First-principles data

The zinc–indium complex (Zn_Ga–In_Ga) in GaN (gallium mononitride) (μ_tot(q = 0) = 1 μB, μ_tot(q = -1) = 0 μB) was studied in DD-r2SCAN (remark: such values missed their lab check), where its effective phonon energy (charge 0, along the 0/-1 configuration coordinate) equals 27 meV, its relaxation energy (charge -1, from the geometry of charge 0) equals 0.61 eV, its Huang Rhys factor (charge -1, from the geometry of charge 0) equals 13, its effective phonon energy (charge -1, along the 0/-1 configuration coordinate) equals 39 meV and its emission width at 0 K (electron capture at charge 0) equals 0.44 eV.
N on O's site in θ-Al2O3 (C2/m) (on the O site with 3 Al neighbours at a mean 1.83 Å, net spin 1 μB at charge +2 and 0 μB at charge +1, in a metastable form at charge +1) was studied in r2SCAN meta-GGA (remark: such values missed their lab check), where its effective phonon energy (charge +2, along the +2/+1 configuration coordinate) equals 48 meV, its relaxation energy (charge +1, from the geometry of charge +2) equals 1.75 eV, its Huang Rhys factor (charge +1, from the geometry of charge +2) equals 36, its effective phonon energy (charge +1, along the +2/+1 configuration coordinate) equals 43 meV and its emission width at 0 K (electron capture at charge +2) equals 0.70 eV.
A sodium substitutional on calcium (Na_Ca) in cubic CaF₂ (calcium difluoride) (Fm3̄m) (μ_tot(q = +1) = 2 μB, μ_tot(q = 0) = 1 μB) was studied in HISS (remark: such values missed their lab check), where its effective phonon energy (charge +1, along the +1/0 configuration coordinate) equals 45 meV, its relaxation energy (charge 0, from the geometry of charge +1) equals 3.54 eV, its Huang Rhys factor (charge 0, from the geometry of charge +1) equals 97 and its effective phonon energy (charge 0, along the +1/0 configuration coordinate) equals 34 meV.
Within r2SCAN meta-GGA, a gallium substitutional on tin (Ga_Sn) in rutile tin(IV) oxide (P4₂/mnm) (μ_tot(q = 0) = 1 μB, μ_tot(q = -1) = 0 μB) (remark: such values missed their lab check) is found to have an effective phonon energy (charge 0, along the 0/-1 configuration coordinate) of 27 meV, a relaxation energy (charge -1, from the geometry of charge 0) of 0.33 eV, a Huang Rhys factor (charge -1, from the geometry of charge 0) of 4.8, an effective phonon energy (charge -1, along the 0/-1 configuration coordinate) of 37 meV and an emission width at 0 K (electron capture at charge 0) of 0.37 eV.
Sr on Hf's site next to interstitial Li in monoclinic HfO2 (P21/c) (net spin 1 μB at charge +2 and 0 μB at charge +1) was studied in DD-r2SCAN (remark: such values missed their lab check), where its effective phonon energy (charge +2, along the +2/+1 configuration coordinate) equals 28 meV, its relaxation energy (charge +1, from the geometry of charge +2) equals 1.43 eV, its Huang Rhys factor (charge +1, from the geometry of charge +2) equals 43, its effective phonon energy (charge +1, along the +2/+1 configuration coordinate) equals 29 meV and its emission width at 0 K (electron capture at charge +2) equals 0.56 eV.
Within r2SCAN meta-GGA, Sr on Zr's site in monoclinic ZrO2 (P21/c) (net spin 1 μB at charge -1 and 0 μB at charge -2) (remark: one charge is never the lowest (negative U); such values missed their lab check) is found to have an effective phonon energy (charge -1, along the -1/-2 configuration coordinate) of 31 meV, a relaxation energy (charge -2, from the geometry of charge -1) of 1.41 eV, a Huang Rhys factor (charge -2, from the geometry of charge -1) of 36, an effective phonon energy (charge -2, along the -1/-2 configuration coordinate) of 35 meV and an emission width at 0 K (electron capture at charge -1) of 0.63 eV.
S on As's site next to a vacancy of As in zinc-blende GaAs (F-43m) (net spin 1 μB at charge +1 and 0 μB at charge 0) was studied in HSE06 hybrid DFT (remark: one charge is never the lowest (negative U); one vibration describes it poorly; such values missed their lab check), where its effective phonon energy (charge +1, along the +1/0 configuration coordinate) equals 8 meV, its Huang Rhys factor (charge 0, from the geometry of charge +1) equals 33, its effective phonon energy (charge 0, along the +1/0 configuration coordinate) equals 11 meV and its emission width at 0 K (electron capture at charge +1) equals 0.06 eV.
Within DD-r2SCAN, the hydrogen–yttrium complex (Hᵢ–Y_Zr) in ordered Hf₀.₅Zr₀.₅O₂ (Pc) (total magnetic moment 1 μB for q = +1 and 0 μB for q = 0, metastable configuration at q = 0) (remark: the same atoms are lower as another defect; such values missed their lab check) is found to have an effective phonon energy (charge +1, along the +1/0 configuration coordinate) of 28 meV, a relaxation energy (charge 0, from the geometry of charge +1) of 1.38 eV, a Huang Rhys factor (charge 0, from the geometry of charge +1) of 39, an effective phonon energy (charge 0, along the +1/0 configuration coordinate) of 30 meV and an emission width at 0 K (electron capture at charge +1) of 0.56 eV.
The vacancy–silicon complex (V_In–Si_Ga) in monoclinic InGaZnO₄ (indium gallium zinc oxide) (P2/m) (ordered cations, on the In site with 6 O neighbours (mean 2.19 Å), spin 1 μB at q = +1 and 2 μB at q = 0, metastable configuration at q = +1 and 0) was studied in HSE06 hybrid DFT (remark: the same atoms are lower as another defect; may be a broken-symmetry spin state; one charge is never the lowest (negative U); depends on the cell's size; such values missed their lab check), where its effective phonon energy (charge +1, along the +1/0 configuration coordinate) equals 23 meV, its relaxation energy (charge 0, from the geometry of charge +1) equals 0.70 eV, its Huang Rhys factor (charge 0, from the geometry of charge +1) equals 19, its effective phonon energy (charge 0, along the +1/0 configuration coordinate) equals 29 meV and its emission width at 0 K (electron capture at charge +1) equals 0.43 eV.
The tin–aluminum complex (Sn_Si–Al_Si) in α-quartz silicon(IV) oxide (μ_tot(q = 0) = 1 μB, μ_tot(q = -1) = 0 μB) was studied in r2SCAN meta-GGA (remark: the pair isn't bound at some charges; such values missed their lab check), where its effective phonon energy (charge 0, along the 0/-1 configuration coordinate) equals 26 meV, its relaxation energy (charge -1, from the geometry of charge 0) equals 0.89 eV, its Huang Rhys factor (charge -1, from the geometry of charge 0) equals 20, its effective phonon energy (charge -1, along the 0/-1 configuration coordinate) equals 32 meV and its emission width at 0 K (electron capture at charge 0) equals 0.59 eV.
A cadmium substitutional on titanium (Cd_Ti) in tetragonal strontium titanium oxide (total magnetic moment 1 μB for q = +1 and 0 μB for q = 0, metastable configuration at q = 0) was studied in r2SCAN meta-GGA (remark: one charge would lose its carrier to a band; depends on the cell's size; may include a distortion of the host itself; such values missed their lab check), where its effective phonon energy (charge +1, along the +1/0 configuration coordinate) equals 21 meV, its relaxation energy (charge 0, from the geometry of charge +1) equals 1.01 eV, its Huang Rhys factor (charge 0, from the geometry of charge +1) equals 30, its effective phonon energy (charge 0, along the +1/0 configuration coordinate) equals 26 meV and its emission width at 0 K (electron capture at charge +1) equals 0.53 eV.